Computed values

We ran r2SCAN+D3(BJ)-ATM on a silicon-on-carbon substitution in TiNbGaC (P-6m2, hexagonal) (25% Si-doped) and found that its electronic density of states near the Fermi level (within about 0.4 eV) is 0.428 states/eV per atom. We ran PBEsol on neutral silver on the molybdenum site in MoPt2Ag (P4/mmm, tetragonal) (supercell size: 32 atoms) and found that its electronic density of states near the Fermi level (within about 0.4 eV) is 0.626 states/eV per atom. We ran PBEsol on tantalum disulfide (R-3m, rhombohedral) and found that its electronic density of states near the Fermi level (within about 0.4 eV) is 0.448 states/eV per atom. We ran r2SCAN on Ir2Rh3Pt2 (P-1, triclinic) and found that its electronic density of states near the Fermi level (within about 0.4 eV) is 1.288 states/eV per atom. We ran PBEsol on La8Ge3AsTe4 (R-3m, rhombohedral) and found that its electronic density of states near the Fermi level (within about 0.4 eV) is 0.292 states/eV per atom. When a neutral indium monovacancy (next to 6 Ag and 6 In) in Au3Ag7In2 (P3m1, trigonal) (supercell size: 48 atoms) is calculated with r2SCAN+rVV10, the electronic density of states near the Fermi level (within about 0.4 eV) is 0.285 states/eV per atom. When MgNiAu6 (P4/mmm) is calculated with mBEEF, the electronic density of states near the Fermi level (within about 0.4 eV) is 0.451 states/eV per atom. When neutral aluminum on the yttrium site in Y3RhAl3Sn2 (P31m, trigonal) (supercell size: 27 atoms) is calculated with HSE06, the electronic density of states near the Fermi level (within about 0.4 eV) is 0.290 states/eV per atom.